Relaxed structures from a DFT study of AlI3 adsorbed on Al/Rh-terminated RhAl(110) precovered with 15.8 Al per nm²

They can include metastable forms and reference structures, such as a clean host or a free molecule. Learned potentials proposed many of the starting structures, and made any amorphous part.

A slab (Al49I3Rh32), relaxed in rev-vdW-DF2 with the first 32 atoms held:
84
Lattice="10.3569 0 0 -3.4523 9.7646 0 0 0 25" pbc="T T F"
Rh 0.863 1.221 6
Al 3.452 1.221 6
Rh 6.042 1.221 6
Al 8.631 1.221 6
Al 0 3.662 6
Rh 2.589 3.662 6
Al 5.178 3.662 6
Rh 7.768 3.662 6
Rh -0.863 6.103 6
Al 1.726 6.103 6
Rh 4.315 6.103 6
Al 6.905 6.103 6
Al -1.726 8.544 6
Rh 0.863 8.544 6
Al 3.452 8.544 6
Rh 6.042 8.544 6
Al 0 0 8.114
Rh 2.589 0 8.114
Al 5.178 0 8.114
Rh 7.768 0 8.114
Rh -0.863 2.441 8.114
Al 1.726 2.441 8.114
Rh 4.315 2.441 8.114
Al 6.905 2.441 8.114
Al -1.726 4.882 8.114
Rh 0.863 4.882 8.114
Al 3.452 4.882 8.114
Rh 6.042 4.882 8.114
Rh -2.589 7.324 8.114
Al 0 7.324 8.114
Rh 2.589 7.324 8.114
Al 5.179 7.324 8.114
Rh 0.864 1.21 10.235
Rh 6.043 1.222 10.229
Al -0.008 3.639 10.229
Rh 2.6 3.649 10.193
Rh 7.758 3.66 10.231
Rh -0.861 6.1 10.187
Al 1.733 6.111 10.213
Rh 4.317 6.113 10.216
Al 6.9 6.087 10.227
Al -1.711 8.546 10.241
Rh 6.043 8.548 10.213
Rh 0.85 8.561 10.232
Al 3.456 1.219 10.261
Al 8.632 1.218 10.259
Al 5.181 3.665 10.252
Al 3.459 8.552 10.251
Al 1.752 2.434 12.301
Al 6.927 2.424 12.322
Al -1.678 4.863 12.311
Rh 0.862 4.88 12.277
Al 3.454 4.878 12.289
Rh -2.579 7.294 12.316
Al 0.018 7.28 12.333
Al 5.212 7.327 12.324
Al -3.42 9.719 12.316
Al 1.758 9.759 12.331
Rh 7.773 0.005 12.438
Rh 4.298 2.475 12.411
Rh 2.564 7.339 12.387
Rh 9.484 2.436 12.459
Rh 6.019 4.919 12.455
Rh -0.868 9.755 12.529
Al 0.439 3.539 14.441
Al 1.945 5.853 14.413
Al 5.651 3.339 14.545
Al 7.34 5.845 14.505
Al -1.563 8.172 14.464
Al 3.78 8.214 14.498
Al 9.17 0.698 14.616
Al 4.003 0.995 14.576
Al 1.436 1.072 14.926
Al 8.276 3.226 14.908
Al 3.068 3.409 14.894
Al 4.685 5.721 14.892
Al 6.633 0.917 15.037
Al 1.198 8.252 15.172
Al -0.499 5.758 15.547
Al 6.237 7.983 15.617
Al -1.288 8.819 17.023
I -0.555 6.347 18.167
I 6.538 8.662 18.217
I 3.467 0.657 18.53

A slab (Al49I3Rh32), relaxed in rev-vdW-DF2 with the first 32 atoms held:
84
Lattice="10.3569 0 0 -3.4523 9.7646 0 0 0 25" pbc="T T F"
Rh 0.863 1.221 6
Al 3.452 1.221 6
Rh 6.042 1.221 6
Al 8.631 1.221 6
Al 0 3.662 6
Rh 2.589 3.662 6
Al 5.178 3.662 6
Rh 7.768 3.662 6
Rh -0.863 6.103 6
Al 1.726 6.103 6
Rh 4.315 6.103 6
Al 6.905 6.103 6
Al -1.726 8.544 6
Rh 0.863 8.544 6
Al 3.452 8.544 6
Rh 6.042 8.544 6
Al 0 0 8.114
Rh 2.589 0 8.114
Al 5.178 0 8.114
Rh 7.768 0 8.114
Rh -0.863 2.441 8.114
Al 1.726 2.441 8.114
Rh 4.315 2.441 8.114
Al 6.905 2.441 8.114
Al -1.726 4.882 8.114
Rh 0.863 4.882 8.114
Al 3.452 4.882 8.114
Rh 6.042 4.882 8.114
Rh -2.589 7.324 8.114
Al 0 7.324 8.114
Rh 2.589 7.324 8.114
Al 5.179 7.324 8.114
Rh 0.846 1.234 10.217
Al 3.452 1.215 10.211
Rh 6.063 1.207 10.213
Al -0.023 3.655 10.248
Rh 2.579 3.657 10.185
Al 5.183 3.664 10.239
Rh 7.758 3.667 10.243
Rh -0.882 6.115 10.201
Al 1.727 6.098 10.204
Rh 4.332 6.097 10.212
Rh 0.88 8.536 10.202
Al 3.471 8.547 10.247
Rh 6.045 8.549 10.232
Al 8.63 1.233 10.284
Al 6.904 6.113 10.283
Al -1.732 8.541 10.254
Al -0.014 0.048 12.299
Rh 2.611 0.029 12.325
Rh 4.319 2.405 12.299
Al 6.91 2.417 12.342
Al 1.726 2.484 12.338
Al 3.407 4.814 12.312
Rh 0.844 4.912 12.3
Al 8.593 4.933 12.309
Rh 2.618 7.27 12.345
Al 5.244 7.32 12.347
Al 0.016 7.37 12.313
Al 1.717 9.723 12.344
Rh -0.855 2.493 12.497
Rh 5.985 4.873 12.462
Rh -2.527 7.386 12.462
Rh 4.293 9.74 12.461
Al 1.586 6.231 14.425
Al 3.331 1.35 14.451
Al 5.263 3.206 14.532
Al 3.52 8.152 14.486
Al -0.237 4.33 14.563
Al -2.063 9.178 14.553
Al 4.607 5.698 14.657
Al 9.007 0.048 14.788
Al 7.221 5.027 14.796
Al -1.227 6.794 14.84
Al 6.223 0.793 14.927
Al 0.549 1.919 14.88
Al 8.2 2.556 14.935
Al 2.587 3.851 15.386
Al 0.668 8.713 15.393
Al 6.399 7.437 15.661
Al 2.964 6.805 16.779
I 2.648 4.423 18.104
I 1.138 8.331 18.13
I 5.247 7.534 18.212

A slab (Al49I3Rh32), relaxed in rev-vdW-DF2 with the first 32 atoms held:
84
Lattice="10.3569 0 0 -3.4523 9.7646 0 0 0 25" pbc="T T F"
Rh 0.863 1.221 6
Al 3.452 1.221 6
Rh 6.042 1.221 6
Al 8.631 1.221 6
Al 0 3.662 6
Rh 2.589 3.662 6
Al 5.178 3.662 6
Rh 7.768 3.662 6
Rh -0.863 6.103 6
Al 1.726 6.103 6
Rh 4.315 6.103 6
Al 6.905 6.103 6
Al -1.726 8.544 6
Rh 0.863 8.544 6
Al 3.452 8.544 6
Rh 6.042 8.544 6
Al 0 0 8.114
Rh 2.589 0 8.114
Al 5.178 0 8.114
Rh 7.768 0 8.114
Rh -0.863 2.441 8.114
Al 1.726 2.441 8.114
Rh 4.315 2.441 8.114
Al 6.905 2.441 8.114
Al -1.726 4.882 8.114
Rh 0.863 4.882 8.114
Al 3.452 4.882 8.114
Rh 6.042 4.882 8.114
Rh -2.589 7.324 8.114
Al 0 7.324 8.114
Rh 2.589 7.324 8.114
Al 5.179 7.324 8.114
Rh 0.854 1.206 10.184
Al 3.45 1.217 10.238
Rh 6.018 1.235 10.235
Al 8.611 1.222 10.248
Al 0.004 3.656 10.219
Rh 2.611 3.65 10.212
Rh 7.751 3.677 10.197
Rh -0.855 6.094 10.206
Rh 4.314 6.119 10.223
Al -1.733 8.523 10.226
Rh 0.878 8.538 10.208
Rh 6.035 8.548 10.223
Al 5.172 3.686 10.275
Al 1.74 6.103 10.251
Al 6.9 6.113 10.268
Al 3.446 8.563 10.28
Al 10.338 0.041 12.316
Al 1.659 2.344 12.288
Al 6.855 2.511 12.273
Rh 9.48 2.474 12.322
Al -1.714 4.904 12.299
Al 3.511 4.94 12.349
Al 0.003 7.265 12.304
Al 5.132 7.391 12.312
Rh -0.844 9.7 12.311
Al 5.208 0.026 12.377
Rh 7.781 0.082 12.438
Rh 0.938 4.799 12.36
Rh 6.071 4.959 12.431
Rh -2.561 7.334 12.419
Rh 2.55 7.348 12.441
Rh 4.218 2.449 12.482
Al 3.292 1.005 14.475
Al -0.256 3.88 14.473
Al 1.554 5.912 14.549
Al -2.061 8.901 14.515
Al 8.212 1.944 14.555
Al 2.539 3.508 14.598
Al 6.404 6.824 14.638
Al 5.446 2.637 14.688
Al 7.307 4.443 14.799
Al -1.207 6.437 14.818
Al 3.633 7.501 14.79
Al 0.868 8.364 14.779
Al 5.542 9.315 14.825
Al 0.579 1.56 15.457
Al 6.327 0.211 15.569
Al 4.537 5.03 15.579
Al 3.726 2.184 16.886
I 1.337 1.521 18.122
I 5.478 0.597 18.244
I 4.096 4.519 18.28

A slab (Al49I3Rh32), relaxed in rev-vdW-DF2 with the first 32 atoms held:
84
Lattice="10.3569 0 0 -3.4523 9.7646 0 0 0 25" pbc="T T F"
Rh 0.863 1.221 6
Al 3.452 1.221 6
Rh 6.042 1.221 6
Al 8.631 1.221 6
Al 0 3.662 6
Rh 2.589 3.662 6
Al 5.178 3.662 6
Rh 7.768 3.662 6
Rh -0.863 6.103 6
Al 1.726 6.103 6
Rh 4.315 6.103 6
Al 6.905 6.103 6
Al -1.726 8.544 6
Rh 0.863 8.544 6
Al 3.452 8.544 6
Rh 6.042 8.544 6
Al 0 0 8.114
Rh 2.589 0 8.114
Al 5.178 0 8.114
Rh 7.768 0 8.114
Rh -0.863 2.441 8.114
Al 1.726 2.441 8.114
Rh 4.315 2.441 8.114
Al 6.905 2.441 8.114
Al -1.726 4.882 8.114
Rh 0.863 4.882 8.114
Al 3.452 4.882 8.114
Rh 6.042 4.882 8.114
Rh -2.589 7.324 8.114
Al 0 7.324 8.114
Rh 2.589 7.324 8.114
Al 5.179 7.324 8.114
Rh 0.856 1.217 10.223
Al 3.458 1.225 10.239
Rh 6.042 1.23 10.233
Al -0.006 3.64 10.242
Rh 2.593 3.651 10.2
Rh 7.765 3.659 10.241
Rh -0.867 6.098 10.2
Al 1.727 6.108 10.215
Rh 4.319 6.113 10.214
Al 6.903 6.093 10.242
Al -1.718 8.536 10.225
Rh 0.862 8.549 10.206
Rh 6.042 8.55 10.22
Al 8.633 1.22 10.268
Al 5.18 3.668 10.254
Al 3.458 8.556 10.251
Al 1.735 2.413 12.322
Al 6.927 2.428 12.319
Al -1.682 4.861 12.319
Rh 0.858 4.884 12.306
Al 3.452 4.889 12.27
Al 0.001 7.291 12.348
Al 5.208 7.328 12.315
Al -3.428 9.739 12.313
Al 1.745 9.757 12.31
Rh 4.277 2.474 12.432
Rh -2.571 7.312 12.368
Rh 2.543 7.345 12.37
Rh -0.856 9.744 12.372
Rh 7.762 0.004 12.453
Rh 9.496 2.43 12.494
Rh 6.02 4.916 12.461
Al 1.999 5.874 14.415
Al 3.821 0.948 14.484
Al 0.432 3.574 14.485
Al 7.401 5.855 14.527
Al 3.765 8.172 14.481
Al -1.684 8.513 14.455
Al 5.682 3.301 14.565
Al 9.32 0.72 14.699
Al 3.12 3.458 14.83
Al 4.735 5.69 14.798
Al 6.633 0.877 14.873
Al 8.275 3.179 14.923
Al 1.194 8.285 15.063
Al -0.444 5.915 15.469
Al 1.492 1.369 15.618
Al 6.142 7.908 15.581
Al -1.731 8.454 17.088
I -0.315 6.529 18.265
I 6.203 7.975 18.309
I 2.18 1.017 18.361

A slab (Al49I3Rh32), relaxed in rev-vdW-DF2 with the first 32 atoms held:
84
Lattice="10.3569 0 0 -3.4523 9.7646 0 0 0 25" pbc="T T F"
Rh 0.863 1.221 6
Al 3.452 1.221 6
Rh 6.042 1.221 6
Al 8.631 1.221 6
Al 0 3.662 6
Rh 2.589 3.662 6
Al 5.178 3.662 6
Rh 7.768 3.662 6
Rh -0.863 6.103 6
Al 1.726 6.103 6
Rh 4.315 6.103 6
Al 6.905 6.103 6
Al -1.726 8.544 6
Rh 0.863 8.544 6
Al 3.452 8.544 6
Rh 6.042 8.544 6
Al 0 0 8.114
Rh 2.589 0 8.114
Al 5.178 0 8.114
Rh 7.768 0 8.114
Rh -0.863 2.441 8.114
Al 1.726 2.441 8.114
Rh 4.315 2.441 8.114
Al 6.905 2.441 8.114
Al -1.726 4.882 8.114
Rh 0.863 4.882 8.114
Al 3.452 4.882 8.114
Rh 6.042 4.882 8.114
Rh -2.589 7.324 8.114
Al 0 7.324 8.114
Rh 2.589 7.324 8.114
Al 5.179 7.324 8.114
Rh 0.862 1.227 10.204
Al 3.462 1.228 10.234
Rh 6.041 1.221 10.238
Al 5.175 3.65 10.234
Al 0.002 3.662 10.232
Rh 2.593 3.659 10.21
Rh 7.778 3.657 10.208
Rh -0.885 6.119 10.232
Al 1.727 6.101 10.232
Rh 4.309 6.102 10.204
Al 6.907 6.106 10.235
Al -1.728 8.541 10.235
Rh 0.871 8.536 10.208
Rh 6.036 8.548 10.233
Al 8.628 1.219 10.253
Al 3.453 8.547 10.253
Al 0.042 0.041 12.291
Rh 2.602 0.002 12.324
Al 1.739 2.423 12.339
Al 6.931 2.441 12.328
Al -1.701 4.879 12.342
Rh 0.865 4.881 12.349
Al 3.474 4.876 12.339
Rh 6.044 4.869 12.324
Al 0.011 7.301 12.342
Al 5.154 7.27 12.291
Al 1.735 9.74 12.328
Rh -0.869 2.466 12.397
Rh 4.286 2.462 12.442
Rh 2.563 7.321 12.397
Rh 7.756 0.008 12.472
Rh 7.716 7.361 12.499
Al 3.686 0.974 14.483
Al 9.119 1.084 14.531
Al 0.296 3.507 14.496
Al 5.489 3.523 14.483
Al 7.155 5.784 14.504
Al 1.97 5.875 14.497
Al 3.743 8.13 14.531
Al -1.342 8.414 14.505
Al 6.35 8.325 14.639
Al 6.449 0.932 14.849
Al 2.936 3.416 15.17
Al 8.096 3.352 15.2
Al 1.264 8.337 15.201
Al -0.566 5.892 15.469
Al 1.232 0.997 15.625
Al 4.649 5.83 15.622
Al 7.549 7.473 16.811
I 0.821 0.184 18.215
I -0.939 6.148 18.247
I 5.274 6.484 18.215
